First-principles data

Within LDA+U, neutral Zn on the Al site in Zn2CrAl3O8 (R-3m, No. 166) (calculated in a cell of 28 atoms) is found to have a calculated maximum bandgap in the neighbourhood of the Fermi energy of 2.344 eV and a calculated occupied-unoccupied gap of 0.000 eV.
Ba2Ag5BiS6 (C2/m) was studied in DD-RSH-CAM, where its calculated maximum bandgap in the neighbourhood of the Fermi energy equals 2.457 eV and its calculated occupied-unoccupied gap equals 2.457 eV.
Within r2SCAN+D3(BJ), a neutral vacant Se site (next to 1 Mo and 2 Nb) in a sheet of NbMo2Se6 (calculated in a cell of 27 atoms) is found to have a total spin moment per cell of 1.013 μB and a maximum atom-resolved spin moment of 0.292 μB.
a (110)-oriented RhCoAl2 surface (Fm-3m, No. 225) (d_slab = 4.1 Å) was studied in MS-B86bl (remark: doubtful: it includes the strain energy of another functional's geometry), where its specific surface energy equals 2.33 J/m².
Within r2SCAN, the (010) surface of Pd3Ag2Sn (Cmmm) (12.3 Å film) is found to have an average DOS within approximately ±0.2 eV of the Fermi level of 0.247 states/eV per atom.
a (110)-oriented MgHN surface (Ama2, No. 40) (d_slab = 8.8 Å) was studied in WC, where its valence band maximum below the vacuum level equals 4.58 eV.
The (10-10) surface plane of TlNO2 (thallium nitrite) (P3121, No. 152) (d_slab = 15.9 Å) was studied in PBEsol, where its specific surface energy equals 0.10 J/m².
W2BC2 (Imm2) was studied in PET-MAD-S 1.6 (machine-learned potential), where its cell volume per atom equals 9.3 Å³/atom.
The (100) surface of Sc5AsSe4 (Immm) (5.7 Å film) was studied in PBEsol, where its average nearest-neighbor distance ⟨d_NN⟩ equals 2.625 Å, its height difference between the highest and lowest nuclei in the film equals 4.142 Å and its shortest interatomic distance d_min equals 2.536 Å.
Within PBEsol, a (100)-oriented film of BaMnN3 (about 8 Å thick, orientation given in the ordered crystal's axes, with technetium in place of the outermost manganese) is found to have an E_vac − E_F of 3.82 eV.
Within r2SCAN, a (11-20)-oriented CoPt2Ni3 surface (P3m1, No. 156) (d_slab = 7.9 Å) is found to have an E_vac − E_F of 4.69 eV.
Within HSEsol+SOC, a (100)-oriented Ir2Pt surface (I4/mmm, No. 139) (d_slab = 8.2 Å) is found to have a calculated band gap of 0.00 eV.